Formula; Space group; Functional; Remark; Calculated VBM–CBM gap [eV]
Na4Sc3CrTe8; R-3m, rhombohedral; HSE06 hybrid DFT; -; 0.74
zincalstibite (Zn2AlSb(OH)12); -; HSE06 hybrid DFT; -; 4.80
Tl3ErBi2S6; C2/m, monoclinic; HSE06 hybrid DFT; 4f levels left out; 1.49
CaPtAl9; P6_3/mmc, hexagonal; r2SCAN meta-GGA; -; 0.00